Calculated properties

Interstitial W in YAG (Y3Al5O12) (Ia-3d) was studied in r2SCAN with HSE06 band edges (remark: a lower state may be missing; an unsure finite-size correction; such peaks were too low in GaN), where its Eem (radiative h⁺ capture, initial charge +3) equals 2.17 eV. Within r2SCAN-D4//ωB97X-D3(BJ), the gas-phase dissociative ionization e⁻ + TiMeCl → TiCl⁺ + CH3 + 2 e⁻ (remark: not checked against measurements) is found to have a thermodynamic energy threshold E_thr at 0 K of 9.74 eV. Within HSE06 on r2SCAN geometries, an O atom (bonded to 1 In, 2 Ga and 1 Zn; 3.10 Å from the defect) at an O vacancy (charge 0; the missing O was bonded to 2 In and 1 Ga; nearest metals In at 1.5 Å, In at 1.6 Å, Ga at 2.9 Å, Ga at 3.1 Å and In at 3.4 Å) in amorphous oxide with a metal composition of In:Ga:Zn = 3:1:2 (remark: such values missed their lab check; a learned potential made the glass; it may ionize in a larger cell; includes a lasting rearrangement of the glass; the sign means little, as η is near 1) is found to have an oxygen-17 quadrupolar coupling C_Q of 4.44 MHz. adsorbed S atom (S_ad) on free-standing monolayer 1T-ZrS₂ was studied in rev-vdW-DF2 (remark: one charge is never the lowest in HSE06 (negative U); such values missed their lab check), where its trap level Et − Ev (0/-) equals 1.70 eV, its trap depth Ec − Et (0/-) equals -0.57 eV, its ε(0/-1) vs. vacuum equals -4.89 eV, its trap level Et − Ev (-/2-) equals 0.88 eV, its trap depth Ec − Et (-/2-) equals 0.25 eV and its ε(-1/-2) vs. vacuum equals -5.71 eV. Within harmonic transition-state theory on r2SCAN+rVV10//rev-vdW-DF2, the dissociation of adsorbed CH₂CHCCH₂O into adsorbed CHCHCCH₂O and H on Ru(10-11) (remark: the same calculation in rev-vdW-DF2 missed its lab check on barriers) is found to have a log10 of the forward rate constant in s⁻¹ at 200 °C of 11.2, a log10 of the forward rate constant in s⁻¹ at 300 °C of 11.6, a log10 of the forward rate constant in s⁻¹ at 400 °C of 11.9 and a log10 of the site-normalized backward rate constant in s⁻¹ at unit coverages, 300 °C of 8.1. Within HSE06, F on O's site in amorphous Ga-Zn oxide (Ga:Zn = 5:1) (at an O site originally bonded to Ga at 1.90 Å, Ga at 1.92 Å, Zn at 2.01 Å, Zn at 2.12 Å) (remark: a learned potential made the glass; not checked against measurements; one site in one model) is found to have a trap depth Ec − Et (+/-) of -0.13 eV. Within RPBE-D3//r2SCAN+rVV10, W(NtBu)2(NMe2)2 adsorbed on Si(110), with one H on each top Si atom (coverage 0.60 per nm², intact) (remark: not checked against measurements) is found to have an adsorption energy, defined as E(adsorbate/surface) − E(surface) − E(free adsorbate) of -0.64 eV. gaseous ICl2⁻ (singlet, anion of: iodine dichloride) was studied in ωB97X-D3(BJ), where its ZPE correction equals 0.045 eV.